compound  space group  functional  strongest Raman line [cm-1]  strongest Raman line percent of area  strongest Raman line efficiency [×10⁻⁹ per cm per sr]  total Raman efficiency [×10⁻⁹ per cm per sr]  mean electronic permittivity
Al5As3S3  Pmm2  r²SCAN  141  52  810  1600  6.05